First-principles data

r2SCAN gives SrPdBr6 (R-3) (-1% uniaxial strain along [1-100]) an E_strain of 0.216 meV per atom and an applied uniaxial stress (σ > 0 for tension) of -0.153 GPa.
rVV10 predicts that TaCu3Al2 (P63/mmc) (remark: doubtful: it includes the strain energy of another functional's geometry) has a heat of formation of -0.12 eV per atom.
EAM (force field) gives A15 Mo₃Al (Pm-3n, cubic) (+2% uniaxial strain along [111]) an E_strain of 4.648 meV per atom and an applied uniaxial stress (σ > 0 for tension) of 4.570 GPa.
SevenNet-l3i5 (machine-learned potential) predicts that Co₇PdNi₂ (P3m1, trigonal) has a C44 of 59.57 GPa, a Poisson's ratio (Voigt–Reuss–Hill average) of 0.347, a polycrystalline longitudinal elastic wave velocity v_l of 5.795 km/s, a v_t (polycrystal) of 2.806 km/s and an elastic-constant Debye temperature T_D of 416.3 K.